an O vacancy with added 2 H near the interface of amorphous Al2O3 on bixbyite In2O3(001) (0.0 Å into the bixbyite In2O3 from interface 1) was studied in HISS (remark: one site in one model; a metastable level in HSE06; the passivant doesn't stay bonded at the defect; its depth differs with its charge; the same calculation in HSE06 missed its lab check), where its +3/+2 thermodynamic transition level with respect to the VBM of bixbyite In2O3 equals 1.06 eV.